With DFT (r2SCAN), we obtain for ZrMnCuS4 in Imma a nearest neighbours (Cu–S) of 2.28 Å, a nearest neighbours (Mn–S) of 2.49 Å and a nearest neighbours (Zr–S) of 2.55 Å. With DFT (r2SCAN), we obtain for Nb5Rh in Cmmm a colour CIELAB (L*) of 85, a colour CIELAB (a*) of 1, a colour CIELAB (b*) of 7 and a colour CIELAB (C*) of 7.